r2SCAN meta-GGA run on amorphous In-Ga-Zn oxide (In:Ga:Zn = 2:1:3), Zn atom (bonded to 3 O and 1 H; to 4 O without the defect; 1.79 Å from the defect) at an O vacancy holding one H (charge -1; as H on metal; the missing O was bonded to 1 In and 2 Zn; nearest metals Zn at 1.2 Å, In at 1.8 Å, Zn at 2.0 Å, Zn at 3.2 Å and Zn at 3.3 Å) (remark: such values missed their lab check; a learned potential made the glass; it may ionize in a larger cell; metals trap two of the electrons, and in HSE06 such forms are almost never as stable as charge +1) finished: quadrupole coupling C_Q of ⁶⁷Zn = -18.7 MHz, field-gradient asymmetry η = 0.85
r2SCAN meta-GGA run on amorphous Ga-Zn oxide (Ga:Zn = 1:2), Zn atom (with a share of the trapped electrons; neighbours O at 1.94, 1.98 and 2.00 Å; nearest metal Zn at 2.50 Å; 1.76 Å from the defect) at an O vacancy with one H 3.9 Å away (charge -1; as H on metal; the missing O was bonded to 4 Zn; the metals nearest to the vacant site are Zn at 1.6 Å, Zn at 1.8 Å, Zn at 1.9 Å, Zn at 2.1 Å and Zn at 2.9 Å) (remark: such values missed their lab check; a learned potential made the glass; it may ionize in a larger cell; metals trap two of the electrons, and in HSE06 such forms are almost never as stable as charge +1) finished: quadrupole coupling C_Q of ⁶⁷Zn = 13.1 MHz, field-gradient asymmetry η = 0.44